formula; space group; functional; lowest ω_opt(Γ) (< 0 if imaginary) [1/cm]
pyrite-type platinum diarsenide; -; MACE-MPA-0 (machine-learned potential); 98.87
ScInO3; R3c; DFT-PBE; 132.3